First-principles data

PbSnFe in No. 46, magnetic moments reversed on every other (110) plane | r2SCAN+rVV10 (remark: doubtful: it includes the strain energy of another functional's geometry) | energy difference E − E(FM start) 160.9 meV per Fe atom
Ga₂Fe₂O₅ in No. 164, magnetic moments reversed on every other (112̄0) plane | r2SCAN-L (remark: doubtful: it includes the strain energy of another functional's geometry) | energy difference E − E(FM start) 78.89 meV per Fe atom
FeLiI₄ in No. 10, magnetic moments reversed on every other (010) plane | vdW-DF-cx (remark: doubtful: it includes the strain energy of another functional's geometry) | energy difference E − E(FM start) -73.44 meV per Fe atom
FeSr₂AsO₆ in No. 87, magnetic moments reversed on every other (110) plane | r2SCAN (remark: doubtful: it includes the strain energy of another functional's geometry) | energy difference E − E(FM start) -79.37 meV per Fe atom
FeWTa₂ in No. 123, magnetic moments reversed on every other (001) plane | HISS (remark: doubtful: it includes the strain energy of another functional's geometry) | energy difference E − E(FM start) 26.48 meV per Fe atom